Simulation summary

When an N dangling bond (backed by two Si) with O in place of the N near the interface of Si3N4 on the polar faces of Al0.25Ga0.75N (1.8 Å into the amorphous Si3N4 from interface 2, the N face, (000-1), of Al0.25Ga0.75N against Si3N4) is calculated with HSE06 (remark: one site in one model; not checked against measurements), the ΔE_rxn for passivation against O2 and N2 molecules at a mid-gap E_F of Al0.25Ga0.75N (negative exothermic) is -4.34 eV.